Computed values

[B2GP-PLYP-D3(BJ)//ωB97X-D3(BJ)] gaseous AlH3(PMe3), name: trihydrido(trimethylphosphine)aluminium (remark: not checked against measurements): vertical ionization energy = 9.64 eV, adiabatic ionization energy (cation is a weakly bound complex of fragments) = 7.70 eV
[r2SCAN+rVV10] Zn and Si co-doped wurtzite GaN (12.5% and 12.5% of cation sites, respectively), stress-free, one quasi-random Ga36Zn6Si6N48 cell: effective coordination number around N = 3.8, d_mean(N), bond length = 1.911 angstrom
[RPBE//r2SCAN+rVV10] β-Si3N4(10-10) after N → 3 F substitution at 4.5 sites/nm² on the clean surface, reaction N(surface) + 3/2 F2(g) → 3 F(surface) + 1/2 N2(g), 1.32 nm² cell (remark: not checked against measurements; a rebuilt layer, which a real surface needn't reach): mean ΔE_rxn from zero up to this coverage = -12.68 eV
[B2GP-PLYP-D3(BJ)//ωB97X-D3(BJ)] Cl⁻ + SOCl⁺ ion-pair channel of gas-phase SOCl2 under electron impact (remark: not checked against measurements): thermochemical threshold at 0 K = 8.09 eV